Simulation summary

crystal  symmetry  system  method  remark  electron affinity [eV]  expt.
Ge2Bi2Se5  P-3m1  sheet, 2 layers  HSE06  -  4.77  -
YbCsS<sub>2</sub>  R-3m, no. 166  (11-20) surface, thickness t = 5.9 Å  HSE12s  4f levels left out  1.71  -
PdNaKSe<sub>2</sub>  Cmc2<sub>1</sub>, no. 36  (110) surface, thickness t = 14.3 Å  PBEsol  -  3.71  -
Ti<sub>3</sub>ZrTe<sub>8</sub>  -  2D sheet  HSE06  -  4.81  -
InAlS2  C2  (100) surface, 5.0 Å film  HSEsol  -  2.71  -
Ga<sub>4</sub>NP<sub>2</sub>Sb  P3m1, no. 156  (11-20) surface, thickness t = 7.6 Å  r²SCAN+D3(BJ)-ATM  -  4.02  -
Te  P2<sub>1</sub>2<sub>1</sub>2<sub>1</sub>, no. 19  (010) surface, thickness t = 17.0 Å  WC  -  4.38  Te (P3121): electron affinity 4.6 eV
AlInPAs  Cm, no. 8  (010) surface, thickness t = 10.2 Å  HSE06  -  4.09  -